[HSE06] antiperovskite Ba3SnO in Pm-3m, Ge atom occupying a Sn lattice site (Ge_{Sn}), on 1 of 7 sublattice sites: substitution energy = 0.8 eV
[r²SCAN] Cu3Au-type PtCu3, Mn atom occupying a Pt lattice site (Mn_{Pt}), on 1 of 8 sublattice sites: substitution energy = 0.4 eV